- α-gallium nitride, B$_{\mathrm{Ga}}$–Mg$_{\mathrm{Ga}}$, charge 0, spin 1/2, about C1 symmetry, nucleus: Ga with 4 N at 1.92 to 1.94 Å, 1.94 Å from the atom with the most spin: HSE06 (remark: the isotropic part lacks core polarization) ⁶⁹Ga principal hyperfine coupling constant (smallest in magnitude) -88.8 MHz, middle principal value of A(⁶⁹Ga) by magnitude -96.7 MHz, principal value of A(⁶⁹Ga) with the greatest magnitude -100 MHz
- ZB gallium arsenide, O$_{\mathrm{As}}$–Si$_{\mathrm{Ga}}$, charge +1, spin 1/2, about C1 symmetry, nucleus: Ga with 3 As at 2.40 to 2.42 Å, 4.14 Å from the atom with the most spin: HSE06 (remark: this charge is never the stable one; the isotropic part lacks core polarization) ⁶⁹Ga principal hyperfine coupling constant (smallest in magnitude) 22.5 MHz, middle principal value of A(⁶⁹Ga) by magnitude 23.4 MHz, principal value of A(⁶⁹Ga) with the greatest magnitude 68.1 MHz
- monoclinic gallium oxide, Re$_{\mathrm{Ga}}$, charge +3, spin 1/2, on the Ga site with 6 O at a mean 2.00 Å, about Cs symmetry, nucleus: Ga with 4 O at 1.81 to 1.94 Å, 3.53 Å from the atom with the most spin, mean of 2 alike: HSE06 (remark: the isotropic part lacks core polarization) ⁶⁹Ga principal hyperfine coupling constant (smallest in magnitude) 8.33 MHz, middle principal value of A(⁶⁹Ga) by magnitude 8.39 MHz, principal value of A(⁶⁹Ga) with the greatest magnitude 11.3 MHz